First-principles data

| Crystal | Symmetry | Case | Functional | Remark | Isotropic ¹⁷⁷Hf hyperfine coupling a [MHz] | Axial ¹⁷⁷Hf hyperfine coupling b (A∥ = a + 2b) [MHz] |
|---|---|---|---|---|---|---|
| monoclinic hafnia | No. 14 | Cu$_{i}$–Sc$_{Hf}$ center, charge +1, spin 1/2, about C1 symmetry, nucleus: Hf with 7 O at 2.05 to 2.22 Å and 1 Cu at 2.59 Å, 2.59 Å from the atom with the most spin | PBEsol on HSE06 geometries | hardly checked against measurements for such a metal; the isotropic part lacks core polarization | -5.18 | -0.23 |